DFT results

ωB97M-V//ωB97X-D3(BJ) run on gaseous SbOF2, name: difluorooxoantimony finished: O 2p contribution to the orbital occupied by the extra electron at the optimized anion geometry = 74 %, Sb 5s contribution to the orbital occupied by the extra electron at the optimized anion geometry = 9 %, Sb 5p contribution to the orbital occupied by the extra electron at the optimized anion geometry = 7 %, F 2p contribution to the orbital occupied by the extra electron at the optimized anion geometry = 7 %, RMS radius of the excess-electron orbital in the relaxed anion = 1.6 Å
ωB97M-V//ωB97X-D3(BJ) run on gaseous Sn(OH)4, name: tetrahydroxotin finished: O 2p contribution to the orbital occupied by the extra electron at the optimized anion geometry = 34 %, Sn 5s contribution to the orbital occupied by the extra electron at the optimized anion geometry = 30 %, Sn 5p contribution to the orbital occupied by the extra electron at the optimized anion geometry = 24 %, fraction of the relaxed anion's excess-electron orbital outside the occupied free-atom shells = 6 %, RMS radius of the excess-electron orbital in the relaxed anion = 2.0 Å
ωB97M-V//ωB97X-D3(BJ) run on gaseous OiPr, name: isopropoxyl radical finished: O 2p contribution to the orbital occupied by the extra electron at the optimized anion geometry = 79 %, H 1s contribution to the orbital occupied by the extra electron at the optimized anion geometry = 13 %, RMS radius of the excess-electron orbital in the relaxed anion = 1.4 Å
ωB97M-V//ωB97X-D3(BJ) run on gaseous SeH(OiPr), name: hydrido(isopropoxo)selenium finished: O 2p contribution to the orbital occupied by the extra electron at the optimized anion geometry = 60 %, Se 4p contribution to the orbital occupied by the extra electron at the optimized anion geometry = 28 %, C 2p contribution to the orbital occupied by the extra electron at the optimized anion geometry = 4 %, RMS radius of the excess-electron orbital in the relaxed anion = 1.9 Å
ωB97M-V//ωB97X-D3(BJ) run on gaseous BO2, name: boron dioxide finished: O 2p contribution to the orbital occupied by the extra electron at the optimized anion geometry = 99 %, RMS radius of the excess-electron orbital in the relaxed anion = 1.5 Å
ωB97M-V//ωB97X-D3(BJ) run on gaseous SeO2F, name: fluorodioxoselenium finished: O 2p contribution to the orbital occupied by the extra electron at the optimized anion geometry = 70 %, Se 4p contribution to the orbital occupied by the extra electron at the optimized anion geometry = 10 %, Se 4s contribution to the orbital occupied by the extra electron at the optimized anion geometry = 10 %, F 2p contribution to the orbital occupied by the extra electron at the optimized anion geometry = 5 %, fraction of the relaxed anion's excess-electron orbital outside the occupied free-atom shells = 5 %, RMS radius of the excess-electron orbital in the relaxed anion = 1.7 Å
ωB97M-V//ωB97X-D3(BJ) run on gaseous AsOF2, name: difluorooxoarsenic finished: O 2p contribution to the orbital occupied by the extra electron at the optimized anion geometry = 63 %, As 4s contribution to the orbital occupied by the extra electron at the optimized anion geometry = 12 %, F 2p contribution to the orbital occupied by the extra electron at the optimized anion geometry = 11 %, As 4p contribution to the orbital occupied by the extra electron at the optimized anion geometry = 9 %, RMS radius of the excess-electron orbital in the relaxed anion = 1.6 Å
ωB97M-V//ωB97X-D3(BJ) run on gaseous TeO3, name: tellurium trioxide finished: O 2p contribution to the orbital occupied by the extra electron at the optimized anion geometry = 70 %, Te 5s contribution to the orbital occupied by the extra electron at the optimized anion geometry = 12 %, Te 5p contribution to the orbital occupied by the extra electron at the optimized anion geometry = 12 %, fraction of the relaxed anion's excess-electron orbital outside the occupied free-atom shells = 6 %, RMS radius of the excess-electron orbital in the relaxed anion = 1.8 Å